Task: estimate the vdW-DF result for iron diarsenide (FeAs<sub>2</sub>) [#58].
Answer: calculated direct gap E<sub>g</sub>,dir 0.353 eV

Task: estimate the MS2 result for Cs2Zn3N2Se [P6/mmm].
Answer: calculated direct gap E<sub>g</sub>,dir 0.448 eV